Simulation summary

Calculations on breakdown of CH2C(C)C already adsorbed on ruthenium (0001) into CH2CC* and adsorbed C with harmonic transition-state theory on RPBE//rev-vdW-DF2 yield a log10 of the forward rate constant in s⁻¹ (200 °C) of 10.6, a log10 of the forward rate constant in s⁻¹ (300 °C) of 11.1, a log10 of the forward rate constant in s⁻¹ (400 °C) of 11.5 and a log10 of the backward rate constant in s⁻¹ (300 °C, per site at unit coverages) of 4.0. With harmonic transition-state theory on RPBE//rev-vdW-DF2, we obtain for *CH3CH2C(O)CHCHCHCH → *CH3CH2C(O)CHCHCCH + *H over Mo(110) a log10 of the forward rate constant in s⁻¹ (200 °C) of 9.9, a log10 of the forward rate constant in s⁻¹ (300 °C) of 10.5, a log10 of the forward rate constant in s⁻¹ (400 °C) of 10.9 and a log10 of the backward rate constant in s⁻¹ (300 °C, per site at unit coverages) of 3.5.